Calculated properties

According to r2SCAN, an O atom (bonded to 1 Ga and 2 Zn; 3.52 Å from the defect) at an O vacancy with one H 2.2 Å away (charge -1; as H on metal; the missing O was bonded to 2 Ga and 1 Zn; the metals nearest to the vacant site are Ga at 1.2 Å, Zn at 1.9 Å, Ga at 2.4 Å, Ga at 2.7 Å and Zn at 3.1 Å) in a-Ga-Zn-O (cation ratio Ga:Zn = 2:1) (remark: not checked against measurements; a learned potential made the glass; metals trap two of the electrons; without the cell's charged background, about 0.2 eV higher per unit of positive charge; with the core hole its sign may differ) has an O 1s binding energy shift in the initial-state approximation, relative to the O mean in the pristine film of -0.01 eV and an initial-state oxygen 1s core-electron binding energy minus that of the same atom without the defect of -0.04 eV.
According to r2SCAN, an O atom (bonded to 1 In and 2 Ga; 2.39 Å from the defect) at an O vacancy with one H 3.0 Å away (charge -1; as H on metal; the missing O was bonded to 1 In, 1 Ga and 1 Zn; the metals nearest to the vacant site are Zn at 1.6 Å, In at 2.0 Å, Ga at 2.5 Å, Zn at 3.1 Å and Zn at 3.5 Å) in a-InGaZnO4 obtained at a quenching rate of 270 K ps⁻¹ (remark: not checked against measurements; a learned potential made the glass; it may ionize in a larger cell; metals trap two of the electrons, and in HSE06 such forms are almost never as stable as charge +1; includes a lasting rearrangement of the glass; without the cell's charged background, about 0.2 eV higher per unit of positive charge; with the core hole its sign may differ) has an O 1s binding energy shift in the initial-state approximation, relative to the O mean in the pristine film of 0.16 eV and an initial-state oxygen 1s core-electron binding energy minus that of the same atom without the defect of 0.20 eV.
At the r2SCAN level, an O atom (bonded to 2 In, 1 Ga and 1 Zn; 3.20 Å from the defect) at an O vacancy holding one H (charge -1; as H on metal; the missing O was bonded to 2 In and 2 Zn; nearest metals In at 1.4 Å, In at 2.3 Å, Zn at 2.4 Å, Zn at 3.1 Å and Zn at 3.1 Å) in a-In–Ga–Zn–O with cation ratio In:Ga:Zn = 2:1:3 (remark: not checked against measurements; a learned potential made the glass; it may ionize in a larger cell; metals trap two of the electrons, and in HSE06 such forms are almost never as stable as charge +1; without the cell's charged background, about 0.2 eV higher per unit of positive charge; with the core hole its sign may differ) shows an O 1s binding energy shift in the initial-state approximation, relative to the O mean in the pristine film of -0.11 eV and an initial-state oxygen 1s core-electron binding energy minus that of the same atom without the defect of -0.19 eV.
At the r2SCAN level, an O atom (bonded to 1 Ga and 3 Zn; 2.88 Å from the defect) at an O vacancy holding two H (charge 0; as two H on metals; the missing O was bonded to 1 Ga and 3 Zn; nearest metals Ga at 1.8 Å, Zn at 2.0 Å, Zn at 2.7 Å, Zn at 2.8 Å and Zn at 3.1 Å) in a-Ga-Zn-O (cation ratio Ga:Zn = 1:5) (remark: not checked against measurements; a learned potential made the glass; with the core hole its sign may differ) shows an O 1s binding energy shift in the initial-state approximation, relative to the O mean in the pristine film of 0.54 eV and an initial-state oxygen 1s core-electron binding energy minus that of the same atom without the defect of 0.06 eV.
According to r2SCAN, an O atom (bonded to 1 Ga and 3 Zn; 2.93 Å from the defect) at interstitial H (charge -1; as H on metal; nearest metals Ga at 1.6 Å, Ga at 2.4 Å, Zn at 3.0 Å, Zn at 3.2 Å and Zn at 3.3 Å) in amorphous Ga-Zn oxide (Ga:Zn = 1:2) (remark: not checked against measurements; a learned potential made the glass; usually not the lowest form at this charge; includes a lasting rearrangement of the glass; without the cell's charged background, about 0.2 eV higher per unit of positive charge; with the core hole its sign may differ) has an O 1s binding energy shift in the initial-state approximation, relative to the O mean in the pristine film of -0.01 eV and an initial-state oxygen 1s core-electron binding energy minus that of the same atom without the defect of 0.13 eV.
At the r2SCAN level, an O atom (neighbours Zn at 1.92 Å (which has 4 O), Ga at 1.99 Å (5 O), Ga at 2.09 Å (6 O), In at 2.18 Å (6 O)) in a-In–Ga–Zn–O with cation ratio In:Ga:Zn = 1:2:1 (no defects, quench #8) (remark: not checked against measurements; a learned potential made the glass) shows an O 1s binding energy shift in the initial-state approximation, relative to the O mean in the pristine film of -0.20 eV.
At the r2SCAN level, an O atom (bonded to 1 In, 2 Ga and 1 Zn; 2.55 Å from the defect) at an O vacancy (charge 0; the missing O was bonded to 1 In and 2 Ga; nearest metals Ga at 1.5 Å, In at 1.9 Å, Ga at 2.4 Å, Ga at 3.3 Å and Ga at 3.7 Å) in a-In–Ga–Zn–O with cation ratio In:Ga:Zn = 2:3:1 (remark: not checked against measurements; a learned potential made the glass; with the core hole its sign may differ) shows an O 1s binding energy shift in the initial-state approximation, relative to the O mean in the pristine film of 0.71 eV and an initial-state oxygen 1s core-electron binding energy minus that of the same atom without the defect of 0.08 eV.
According to r2SCAN, an O atom (bonded to 4 In; 3.99 Å from the defect) at interstitial H (charge -1; as a hydroxyl; nearest metals In at 2.6 Å, In at 2.7 Å, In at 2.9 Å, In at 3.2 Å and In at 3.2 Å) in In2O3 in the amorphous state (remark: not checked against measurements; a learned potential made the glass; metals trap two of the electrons, and in HSE06 such forms are almost never as stable as charge +1; includes a lasting rearrangement of the glass; without the cell's charged background, about 0.2 eV higher per unit of positive charge; with the core hole its sign may differ) has an O 1s binding energy shift in the initial-state approximation, relative to the O mean in the pristine film of 0.35 eV and an initial-state oxygen 1s core-electron binding energy minus that of the same atom without the defect of 0.19 eV.
According to r2SCAN, an O atom (bonded to 3 In; to 4 In without the defect; 2.65 Å from the defect) at an O vacancy (charge +2; the missing O was bonded to 3 In; nearest metals In at 2.0 Å, In at 2.3 Å, Zn at 3.3 Å, In at 3.3 Å and In at 3.6 Å) in a-In-Zn-O (cation ratio In:Zn = 2:1) (remark: not checked against measurements; a learned potential made the glass; the structure isn't a minimum in HSE06; includes a lasting rearrangement of the glass; without the cell's charged background, about 0.2 eV higher per unit of positive charge; with the core hole its sign may differ) has an O 1s binding energy shift in the initial-state approximation, relative to the O mean in the pristine film of -0.25 eV and an initial-state oxygen 1s core-electron binding energy minus that of the same atom without the defect of -0.03 eV.
At the r2SCAN level, an O atom (bonded to 2 In and 1 Ga; 3.93 Å from the defect) at interstitial H (charge -1; as a hydroxyl; nearest metals Ga at 2.5 Å, Ga at 2.5 Å, In at 2.6 Å, In at 2.7 Å and In at 2.8 Å) in a-In–Ga–Zn–O with cation ratio In:Ga:Zn = 4:1:1 (remark: not checked against measurements; a learned potential made the glass; the structure isn't a minimum in HSE06; metals trap two of the electrons, and in HSE06 such forms are almost never as stable as charge +1; without the cell's charged background, about 0.2 eV higher per unit of positive charge; with the core hole its sign may differ) shows an O 1s binding energy shift in the initial-state approximation, relative to the O mean in the pristine film of 0.00 eV and an initial-state oxygen 1s core-electron binding energy minus that of the same atom without the defect of 0.33 eV.
At the r2SCAN level, an O atom (bonded to 1 In and 2 Ga; 2.65 Å from the defect) at interstitial H (charge +1; as a hydroxyl; nearest metals Ga at 2.2 Å, Ga at 2.4 Å, Ga at 2.7 Å, Ga at 2.7 Å and Ga at 2.8 Å) in amorphous In-Ga oxide (In:Ga = 1:2) (remark: not checked against measurements; a learned potential made the glass; includes a lasting rearrangement of the glass; without the cell's charged background, about 0.2 eV higher per unit of positive charge; with the core hole its sign may differ) shows an O 1s binding energy shift in the initial-state approximation, relative to the O mean in the pristine film of 0.48 eV and an initial-state oxygen 1s core-electron binding energy minus that of the same atom without the defect of 0.01 eV.
At the r2SCAN level, an O atom (neighbours Zn at 1.95 Å (which has 4 O), In at 2.06 Å (5 O), In at 2.11 Å (6 O), Zn at 2.25 Å (4 O); 2.61 Å from the defect) at an O vacancy with one H 2.1 Å away (charge -1; as H on metal; the missing O was bonded to 2 In and 2 Zn; the metals nearest to the vacant site are Zn at 1.7 Å, In at 2.0 Å, Zn at 2.3 Å, In at 2.6 Å and Zn at 2.6 Å) in a-In-Zn-O (cation ratio In:Zn = 1:3) (remark: not checked against measurements; a learned potential made the glass; it may ionize in a larger cell; metals trap two of the electrons, and in HSE06 such forms are almost never as stable as charge +1; without the cell's charged background, about 0.2 eV higher per unit of positive charge; with the core hole its sign may differ) shows an O 1s binding energy shift in the initial-state approximation, relative to the O mean in the pristine film of -0.05 eV and an initial-state oxygen 1s core-electron binding energy minus that of the same atom without the defect of -0.37 eV.
According to r2SCAN, an O atom (bonded to 1 In and 2 Ga; 2.66 Å from the defect) at interstitial H (charge -1; as H on metal; nearest metals Ga at 1.5 Å, In at 2.2 Å, Ga at 2.7 Å, Ga at 3.1 Å and Ga at 3.2 Å) in a-In-Ga-O (cation ratio In:Ga = 1:5) (remark: not checked against measurements; a learned potential made the glass; usually not the lowest form at this charge; without the cell's charged background, about 0.2 eV higher per unit of positive charge; with the core hole its sign may differ) has an O 1s binding energy shift in the initial-state approximation, relative to the O mean in the pristine film of -0.69 eV and an initial-state oxygen 1s core-electron binding energy minus that of the same atom without the defect of -0.12 eV.
According to r2SCAN, an O atom (bonded to 2 In and 2 Zn; 3.09 Å from the defect) at an O vacancy (charge 0; the missing O was bonded to 1 In and 3 Zn; nearest metals Zn at 1.5 Å, Zn at 1.7 Å, Zn at 1.8 Å, In at 2.8 Å and In at 2.9 Å) in a-In-Zn-O (cation ratio In:Zn = 1:2) (remark: not checked against measurements; a learned potential made the glass; with the core hole its sign may differ) has an O 1s binding energy shift in the initial-state approximation, relative to the O mean in the pristine film of 0.11 eV and an initial-state oxygen 1s core-electron binding energy minus that of the same atom without the defect of 0.17 eV.
According to r2SCAN, an O atom (bonded to 4 In; 3.90 Å from the defect) at an O vacancy with one H 3.6 Å away (charge -1; as H on metal; the missing O was bonded to 3 In and 1 Ga; the metals nearest to the vacant site are Zn at 1.5 Å, Ga at 1.6 Å, In at 2.5 Å, Zn at 2.8 Å and Zn at 3.5 Å) in a-In–Ga–Zn–O with cation ratio In:Ga:Zn = 3:1:2 (remark: not checked against measurements; a learned potential made the glass; it may ionize in a larger cell; metals trap two of the electrons, and in HSE06 such forms are almost never as stable as charge +1; without the cell's charged background, about 0.2 eV higher per unit of positive charge; with the core hole its sign may differ) has an O 1s binding energy shift in the initial-state approximation, relative to the O mean in the pristine film of -0.14 eV and an initial-state oxygen 1s core-electron binding energy minus that of the same atom without the defect of -0.07 eV.
According to r2SCAN, an O atom (bonded to 1 In and 2 Ga; 2.99 Å from the defect) at an O vacancy holding two H (charge 0; as two H on metals; the missing O was bonded to 1 In and 2 Ga; nearest metals Ga at 2.1 Å, In at 2.1 Å, Ga at 2.4 Å, Ga at 3.2 Å and In at 3.7 Å) in a-In–Ga–Zn–O with cation ratio In:Ga:Zn = 3:2:1 (remark: not checked against measurements; a learned potential made the glass; with the core hole its sign may differ) has an O 1s binding energy shift in the initial-state approximation, relative to the O mean in the pristine film of 0.16 eV and an initial-state oxygen 1s core-electron binding energy minus that of the same atom without the defect of 0.18 eV.